SCAN run on rock-salt NaF finished: isotropic shear modulus = 36.5 GPa, isotropic Poisson's ratio = 0.238 [lab value: shear modulus 31.16 GPa (NaCl structure, polycrystal, 298 K, Voigt-Reuss-Hill average of single-crystal constants, from single-crystal elastic constants), Poisson's ratio 0.24 (cubic, polycrystal, 293 K)]
HSE06 + spin-orbit coupling run on InCuSe2 (P-4m2), hole carriers finished: Seebeck coefficient at 600 K (doping 1e+18 per cm³) = 599 μV/K, Seebeck coefficient at 600 K (doping 1e+19 per cm³) = 409 μV/K, Seebeck coefficient at 600 K (doping 1e+20 per cm³) = 226 μV/K, Seebeck coefficient at 600 K (doping 1e+21 per cm³) = 100 μV/K
r²SCAN+rVV10 run on PaHgCsCl6 (P-31c) finished: quadrupole coupling size (Hg) = 23.5 MHz, highest NQR line (Hg) = 11.8 MHz
r2SCAN run on AuAg3Hf2 (P4mm) finished: field gradient Vzz (Au) = -6.80 ×10²¹ V/m², field gradient's asymmetry (Au) = 0.00, quadrupole coupling size (Au) = 89.9 MHz, highest NQR line (Au) = 45.0 MHz
r²SCAN with HSE06 band edges run on SrHg2O2Cl2 (P21/c), F on O's site, site 4e at 0.33 0.08 1.0, in equilibrium with the phases into which the crystal would decompose finished: formation energy with Fermi level at valence band top (charge +1) = -0.55 eV
r²SCAN + spin-orbit coupling run on L10 FeNi (P4/mmm) finished: orbital moments (spins along c, Fe) = 0.053 μB, orbital moments (spins along [110], Fe) = 0.049 μB
r²SCAN+U run on Ir3CoBa2O12 (C2/m) finished: elastic constant (C12) = 50.0 GPa, elastic constant (C13) = 88.8 GPa, elastic constant (C22) = 171 GPa
r2SCAN run on amorphous Al3O3N, N vacancy, mean over sites, Fermi level at the valence band's top, against N2 molecules (remark: the same calculation in HSE06 failed its lab check in oxides; a learned potential made the glass) finished: formation energy (charge +3) = -2.66 eV
HSE06 + spin-orbit coupling run on Ba2LaSnS5 (Cmc21), electrons finished: Seebeck coefficient at 900 K (doping 1e+20 per cm³) = 5 μV/K
HSE06 + spin-orbit coupling run on Bi2MgCaBa (Cmc21), n-type carriers finished: Seebeck coefficient at 600 K (doping 1e+18 per cm³) = -26 μV/K
HSE06 run on CuAsO4 (C2/m), arsenic antisite on the copper site (As_{Cu}) (remark: further charges may be stable) finished: transition level above valence band (+2/0) = 1.29 eV, transition level below conduction band (+2/0) = 0.86 eV
r²SCAN + spin-orbit coupling run on V2Rh2Au (P4/mbm) finished: magnetic anisotropy constant = -0.16 MJ/m³, magnetic anisotropy energy = -0.036 meV per magnetic atom